DFT results

compound & system & functional & remark & C_Q (e²qQ/h) of ¹⁷O [MHz] & asymmetry parameter of the nuclear quadrupole interaction \\
\hline
amorphous InGaZnO$_4$ generated with a cooling rate of 3 K/ps & O atom (bonded to 1 In, 1 Ga and 1 Zn; 2.90 Å from the defect) at an O vacancy holding one H (charge +1; as H on metal; the missing O was bonded to 2 In and 1 Zn; nearest metals Zn at 1.8 Å, In at 2.1 Å, In at 2.1 Å, Ga at 3.3 Å and Zn at 3.5 Å) & r2SCAN & such values missed their lab check; a learned potential made the glass & 5.69 & 0.33 \\